Simulation summary

With PBEsol, we obtain for a neutral Au-on-Ni antisite (site 2 of 3) in Ni3Au3InSn5 (P3m1) (36-atom cell, from the pure elements) a defect formation energy of 0.5 eV. Calculations on a neutral Al-on-Sb antisite (site 4 of 4) in In6AlSb7 (Imm2) (28-atom cell, from the pure elements) with HSE06 (remark: doubtful: it includes the strain energy of another functional's geometry) yield a defect formation energy of 2.5 eV. Calculations on neutral interstitial hydrogen in GeO4Ti (No. 65) (24-atom supercell, elemental reference states) with LDA (remark: doubtful: it includes the strain energy of another functional's geometry) yield a defect formation energy of -0.3 eV. Calculations on a neutral Cu interstitial in Ga6AlPAs6 (R3m) (42-atom cell, from the pure elements) with r2SCAN yield a defect formation energy of 2.2 eV. Calculations on a neutral tantalum antisite on the niobium site (site 3 of 4) in ordered Ta0.5Nb0.5As0.125P0.875 (No. 8) (32-atom supercell, elemental reference states) with PBEsol yield a defect formation energy of 0.2 eV. With r²SCAN+SOC, we obtain for a neutral vacancy on the platinum sublattice (site 1 of 4) in ordered PtGe0.5Si0.5 (No. 26) (32-atom supercell, elemental reference states) (remark: doubtful: it includes the strain energy of another functional's geometry) a defect formation energy of 1.3 eV. With r²SCAN+D3(BJ), we obtain for a neutral vacancy on the zirconium sublattice in Se6Sn2Zr (No. 164) (36-atom supercell, elemental reference states) a defect formation energy of 7.4 eV. With r²SCAN+SOC, we obtain for a neutral C interstitial in HfNbN2 (P-6m2) (48-atom cell, from the pure elements) (remark: doubtful: it includes the strain energy of another functional's geometry) a defect formation energy of 4.9 eV. Calculations on a neutral vacancy on the gallium sublattice in Cu2GaNi5 (No. 139) (32-atom supercell, elemental reference states) with PBEsol yield a defect formation energy of 3.3 eV. Calculations on a neutral Ag interstitial in AgCu2BiF8 (I422) (24-atom cell, from the pure elements) with r²SCAN+D3(BJ) yield a defect formation energy of 1.5 eV. Calculations on a neutral cadmium antisite on the zirconium site in CdZr (No. 129) (36-atom cell, Cd-rich growth conditions) with LDA (remark: doubtful: it includes the strain energy of another functional's geometry) yield a defect formation energy of 0.1 eV. With r²SCAN+SOC, we obtain for a neutral indium antisite on the zinc site in Au4Ca3In2Zn2 (No. 164) (33-atom supercell, elemental reference states) (remark: doubtful: it includes the strain energy of another functional's geometry) a defect formation energy of -0.3 eV.